Calculated properties

Formula & Case & Functional & Remark & Mean size of the quadrupole coupling C_Q of ⁷¹Ga (over all) [MHz] & Mean size of the quadrupole coupling C_Q of ⁷¹Ga (over the 18 bonded to 4 O) [MHz] & Mean size of the quadrupole coupling C_Q of ⁷¹Ga (over the 5 bonded to 5 O) [MHz] \\
\hline
underdense amorphous InGaZnO$_{4}$ of density 5.53 g/cm³ & 24 Ga atoms, pristine, quenched model 7 & r2SCAN meta-GGA & such values missed their lab check; a learned potential made the glass & 17.5 & 17.8 & 13.8 \\